First-principles data

SrRuO₃/t-BaTiO₃ (P4mm)/SrRuO₃ (001) junction with RuO₂-terminated electrodes at zero bias (short circuit), 9 cation planes thick, ending in BaO, cubic perovskite SrRuO3 strained to fit the film, abrupt single-domain model, polarity named as it started, planes counted from the interface that the polarization points away from by r2SCAN+rVV10 (remark: not checked against measurements; the film lost most of its polarization as it relaxed) -> DOS(EF) of cation plane 7 0.00093 per eV per cation, DOS(EF) of cation plane 8 0.038 per eV per cation, DOS(EF) of cation plane 9 0.024 per eV per cation
a shorted capacitor of polar (Pca21) Hf0.5Zr0.5O2 (001) between Mo(110) electrodes, 8 cation planes thick, ordered alloy, bcc Mo strained to fit the film, abrupt single-domain model, polarization counted from cubic fluorite, polarized from bottom to top, with one O moved from the film's outermost layer into the electrode at the bottom interface, one per 79 Å², neutral cell, planes counted from the interface that the polarization points away from by r2SCAN+rVV10 (remark: not checked against measurements; the moved atom left the layer that it was put in) -> DOS(EF) of cation plane 7 0.0081 per eV per cation, DOS(EF) of cation plane 8 0.15 per eV per cation